[DFT (r2SCAN)] Ta2AlC in P63/mmc, interstitial Ir: Ir site moment, m(Ir) = 0 μ_B, Ω_rel = 14.5 Å3, shortest Ir-Al interatomic distance = 2.28 Å, shortest Ir-Ta interatomic distance = 2.84 Å